DFT results

| Formula | Space group | Method | Remark | Result |
|---|---|---|---|---|
| trigonal Ba1 Ir1 La1 | P3m1 | DFT-PBEsol | - | lowest optical phonon frequency at Γ (imaginary shown as negative) 70.47 cm^-1; phonon-limited in-plane resistivity ρ$_{ab}$ at 300 K 26.96 micro-ohm cm; phonon-limited electrical resistivity ρ$_c$ at 300 K 47.42 micro-ohm cm; EPC constant λ 0.175; electron mean free path (EMFP) at 300 K 12.16 nm |
| SrMgTiPt2 | I-4m2 | hybrid DFT (HSE06) | without LO-TO splitting | highest optical phonon frequency at Γ 314 cm^-1 |